Simulation summary

1. Zr2CoRh (space group P4/mmm, no. 123): GAM net magnetization 0.37 μB per atom
2. rhombohedral BiFeO3 (space group R3c), +1% biaxial strain in the (10-10) plane: AM05 net magnetization 0.00 μB per atom; vs expt.: BiFeO3 (perovskite): saturation moment per atom = 0.01 μB (in a saturating field, 5 K, weak ferromagnetism of canted antiferromagnet, epitaxial film, SQUID magnetometry)
3. Sc2MnFeAu8 (space group I4/mmm): r2SCAN meta-GGA net magnetization 0.64 μB per atom
4. NbW4TiC6 (space group P-6m2, no. 187): PBEsol+SOC net magnetization 0.04 μB per atom
5. GdCuO2 (space group P63/mmc, no. 194), (0001)-plane biaxial strain: -3%: DD-r²SCANH net magnetization 1.75 μB per atom
6. MnAl2Te4 (space group I-42m, no. 121), shear strain of +1.12% between the [001] and [110] directions: r2SCAN meta-GGA net magnetization 0.00 μB per atom
7. W3CrSi2C6 (space group P3m1, no. 156): HSE06 hybrid DFT net magnetization 0.21 μB per atom
8. D019 WCo3 (space group P63/mmc, no. 194), (0001)-plane biaxial strain: -2%: PBEsol+SOC net magnetization 0.19 μB per atom
9. CaFe2Al3 (space group P4/mmm, no. 123), shear strain of +1.12% between the [110] and [001] directions: MS2 net magnetization 0.69 μB per atom
10. Fe6Ga2C (space group P4/mmm, no. 123): DFT-LDA net magnetization 1.13 μB per atom
11. BaFe2Sb2 (space group I4/mmm, no. 139): PBEsol+SOC (remark: not the ground state) net magnetization 0.85 μB per atom
12. Ir2CrGaO8 (space group Immm): DFT-LDA net magnetization 0.11 μB per atom
13. CoCu5 (space group Cmmm): r2SCAN meta-GGA net magnetization 0.29 μB per atom
14. Ba2TiFeO6 (space group Fm-3m, no. 225): r2SCAN meta-GGA net magnetization 0.40 μB per atom
15. Co2RuAl2 (space group C2/m, no. 12): PBEsol+SOC net magnetization 0.50 μB per atom
16. Sr2MnO2Cl2 (space group I4/mmm, no. 139): sX-LDA net magnetization 0.71 μB per atom
17. FePdNi (space group I4mm, no. 107): PBEsol+SOC net magnetization 1.25 μB per atom
18. CuAu3F8 (space group C2/m, no. 12): rVV10 net magnetization 0.00 μB per atom
19. TiFeNiAl (space group F-43m, no. 216): r²SCAN+rVV10 net magnetization 0.25 μB per atom
20. Zr3NiIn2 (space group P-3m1, no. 164): r2SCAN meta-GGA net magnetization 0.11 μB per atom
21. MnTe (space group Cmc21, no. 36), (100)-plane biaxial strain: -1.2%: r2SCAN meta-GGA net magnetization 0.00 μB per atom
22. Sc2Co2MnFeGe4 (space group C222, no. 21): PBEsol+SOC (remark: not the ground state; doubtful: the result may owe much to the strain of another method's geometry) net magnetization 0.51 μB per atom
23. Ge2NiF6 (space group P-3): r²SCAN+rVV10 net magnetization 0.22 μB per atom
24. MnPd7 (space group Fm-3m, no. 225), constrained to the MnFe7 lattice: TPSS net magnetization 0.67 μB per atom
25. DyTi2Co2 (space group I4/mmm, no. 139), +0.75% [100] uniaxial strain: DFT (PBEsol) net magnetization 0.97 μB per atom
26. CsCl-type CoSi (space group Pm-3m, no. 221), under biaxial strain of -2.25% in the (001) plane, other dimensions fixed: r2SCAN meta-GGA net magnetization 0.43 μB per atom
27. MnNi2O6 (space group P-31m, no. 162): B3LYP net magnetization 0.33 μB per atom
28. HfCo2Al (space group I4/mmm, no. 139): mBEEF net magnetization 0.25 μB per atom; vs expt.: HfCo2Al (Heusler): saturation moment per atom = 0.205 μB
29. SrMoF6 (space group C2/m), +0.75% biaxial strain in the (100) plane: DFT (PBEsol) net magnetization 0.25 μB per atom
30. Mn3Al (space group Fm-3m, no. 225): OFR2 (remark: not the ground state) net magnetization 1.00 μB per atom
31. MgVO2 (space group C2/m, no. 12): AM05+SOC net magnetization 0.00 μB per atom
32. Sr2ZnCuO4 (space group Amm2, no. 38): r2SCAN meta-GGA net magnetization 0.12 μB per atom